Computed values

compound & space group & case & theory & vacuum work function [eV] & expt. \\
\hline
Ti2SiGe & C2/m & (010) surface, 7.3 Å film & DFT-LDA & 4.22 & - \\
hcp Cd & - & (10$\bar{1}$0) surface plane, d$_{slab}$ = 7.6 Å & GGA-PBEsol & 4.23 & Cd (hexagonal close packed, P63/mmc): work function = 4.22 eV \\